Simulation summary

According to HSE06 hybrid DFT, K2ZnCdSTe2 (Cm) (remark: doubtful: it includes the strain energy of another functional's geometry) has an energy of mixing from K2Cd2STe2 and K2Zn2STe2 in the C2/m structure of 5.921 meV/atom.